DFT results

Crystal; Symmetry; Method; Enthalpy of formation [eV/atom]
K₂MoBr₄F₂; No. 69; r2SCAN+U+rVV10; -1.83
Pd5Ag2Au4; P-1; r2SCAN; -0.11
C₃₂H₃₄N₂O₂S₂; No. 2; r2SCAN+rVV10; -0.11
Cr₃(PO₄)₂; No. 2; r2SCAN+U; -2.29
FeV4S8; P63/mmc; r2SCAN; -1.02
Zr₂MnRu; No. 123; r2SCAN; -0.33
MgTi₂Fe₈Ga; No. 160; r2SCAN; -0.08
LaAg₃Ga₂; No. 65; r2SCAN; -0.33